Computed values

With r²SCAN on HSE06 geometries, we obtain for Zn_Ga-Zn_Ga in GaN (gallium nitride) (charge -1, spin 1/2, about Cs symmetry, nucleus: Ga with 4 N at 1.92 to 1.95 Å, 1.92 Å from the atom with the most spin) an e²qQ/h for ⁶⁹Ga of -7.47 MHz and a Voronoi spin population of the atom of -0.004 electrons.
Calculations on Mg_Ga-C_O in monoclinic gallium oxide (charge 0, spin 1/2, on the O site with 3 Ga at a mean 1.91 Å and the Ga site with 6 O at a mean 2.00 Å, about C1 symmetry, nucleus: Ga with 5 O at 1.97 to 2.08 Å and 1 C at 2.02 Å, 2.02 Å from the atom with the most spin) with HSE yield an e²qQ/h for ⁶⁹Ga of -31.4 MHz, an EFG asymmetry (V_xx − V_yy)/V_zz of 0.28, a Voronoi spin population of the atom of 0.009 electrons, a s-orbital spin population in the atom's PAW sphere of -0.002 electrons, a PAW-sphere p spin population of the atom of 0.001 electrons and an integrated d spin density inside the atomic PAW sphere of 0.006 electrons.